According to harmonic transition-state theory on RPBE//rev-vdW-DF2, H abstraction from adsorbed Mo((CH3)3CN)2(N(CH3)2)2, giving Mo((CH3)3CN)2(CH3NCH2)(N(CH3)2)* and H*, on Mo(110) at a CO precoverage of 9.1 nm⁻² (1.75 nm² cell) (remark: any barrier to entering the layer is left out; may be too fast, as any rise to the separated fragments isn't counted) has a log₁₀ of the reaction probability per gas-surface collision at 300 °C, without blocking by the layer of -28.0.
At the harmonic transition-state theory on optB88-vdW//rev-vdW-DF2 level, the reaction HCOOH* → COOH* + H* on Ru(0001) precovered with 1.9 (Cp) per nm² (1.59 nm² cell) (remark: the same calculation in rev-vdW-DF2 missed its lab check on clean surfaces' barriers; any barrier to entering the layer is left out) shows a log₁₀ of the reaction probability per gas-surface collision at 300 °C, without blocking by the layer of -0.1.
At the harmonic transition-state theory on optB88-vdW//rev-vdW-DF2 level, the breakup of surface-bound Ir(CH2CHCH2)(CO)3 into adsorbed Ir(CH2CHCH2)(CO)2 and CO fragments on the (111) face of iridium already carrying 5.6 NH per square nanometer (1.61 nm² cell) (remark: the same calculation in rev-vdW-DF2 missed its lab check on clean surfaces' barriers; the layer has a lower arrangement that the search missed; the layer rearranges into a higher form than its reference, and a lower one may exist; the search may have missed a lower arrangement of the layer; may be too fast, as any rise to the separated fragments isn't counted) shows a log₁₀ of the reaction probability per gas-surface collision at 300 °C, without blocking by the layer of 0.0.
According to harmonic transition-state theory on r2SCAN+rVV10//rev-vdW-DF2, the reaction Rh(acac)(cod)* → Rh(acac)* + cod* on Rh(111) precovered with 7.6 O per nm² (1.57 nm² cell, acac: acetylacetonate, cod: 1,5-cyclooctadiene) (remark: the same calculation in rev-vdW-DF2 missed its lab check on clean surfaces' barriers; the layer has a lower arrangement that the search missed; the layer rearranges into a higher form than its reference, and a lower one may exist; the search may have missed a lower arrangement of the layer; only an estimate, as no saddle converged; the slab's lower magnetic state isn't used; may be too fast, as any rise to the separated fragments isn't counted) has a log₁₀ of the reaction probability per gas-surface collision at 300 °C, without blocking by the layer of -0.1.